WNbGeSi₃ (P4mm)
functional: r²SCAN
B_0: 196 GPa

antifluorite K₂Te
functional: PBEsol
B_0: 14 GPa

NaInS2 (R-3m)
functional: PET-OMAD-S (machine-learned potential)
B_0: 48 GPa

ScInAlN₃ (P3m1)
functional: LDA
B_0: 227 GPa

In₂GaPSb₂ (I-4m2)
functional: PET-OMAD-S (machine-learned potential)
B_0: 50 GPa

Ga₂AlN₃ (P3m1)
functional: PBEsol
B_0: 193 GPa

Si₂P₂O (Cmc2₁)
functional: PET-OMAD-S (machine-learned potential)
B_0: 32 GPa

InGa₂AlP₄ (I-42m)
functional: PET-OMAD-S (machine-learned potential)
B_0: 76 GPa

TaNbSi (P3m1)
functional: PET-OMAD-S (machine-learned potential)
B_0: 167 GPa

Ru2GeSi (P4/mmm)
functional: PBEsol
B_0: 257 GPa

B1 TaC, 6 GPa
functional: PET-OMAD-S (machine-learned potential)
B_0: 331 GPa
measured: TaC (Fm-3m) at ambient pressure: bulk modulus = 330 GPa (298 K, isothermal)

TiTaCN (P4/mmm)
functional: PET-OMAD-S (machine-learned potential)
B_0: 283 GPa